First-principles data

When a 2D sheet of monoclinic WMoS₃Te (space group Cm, no. 8) (2-layer slab) is calculated with r²SCAN, the calculated energy gap is 0.47 eV.
We ran HSE on trigonal PtNi₂Cu₃ (112̄0) (space group P3m1, no. 156) (film thickness 5.2 Å) and found that its calculated energy gap is 0.00 eV.
When monoclinic Ba₂SiSe₂S₂ (space group P2₁/m, no. 11) is calculated with TASK, the calculated energy gap is 3.96 eV.
When a slab model of the (100) surface of Cu₈Al (parent-cubic {110} orientation, with a thickness of about 8 Å) is calculated with HSE, the calculated energy gap is 0.00 eV.
When La2Rh2Pd (space group P4/mbm) is calculated with HISS, the calculated energy gap is 0.00 eV.
We ran HSE06+D3(BJ) on triclinic NbWS₃Se (space group P1, no. 1) and found that its calculated energy gap is 0.00 eV.
When tetragonal Fe₅Pt₄Pd (101) (space group P4/mmm, no. 123) (film thickness 10.6 Å) is calculated with HSE03, the calculated energy gap is 0.00 eV.
When monoclinic Ba₃Cu₂Si₄ (001) (space group C2/m, no. 12) (film thickness 8.7 Å) is calculated with HISS+SOC, the calculated energy gap is 0.00 eV.
When orthorhombic Sc₆PtCu₅ (010) (space group Cmmm, no. 65) (film thickness 13.6 Å) is calculated with HSE, the calculated energy gap is 0.00 eV.
When orthorhombic Cu₂SiSe₃ (space group Cmc2₁, no. 36) is calculated with HSE, the calculated energy gap is 1.78 eV.
When the (100) surface of CaRuSn (space group P4/nmm) (11.3 Å film) is calculated with r2SCAN+rVV10, the calculated energy gap is 0.00 eV.
We ran HSE on the (110) surface of Pd4NiIn5 (space group P4/mmm) (4.5 Å film) and found that its calculated energy gap is 0.00 eV.